{"compound": "C10H18", "space_group": "P2_1/c", "system": "at 1.5 GPa", "method": "TM", "orientationally averaged effective hole mass (harmonic average) [m0]": 2.256}
{"compound": "ScC2", "space_group": "C2/m", "method": "DFT-HSE06", "DOS within ~0.2 eV of EF [states/eV per atom]": 0.066}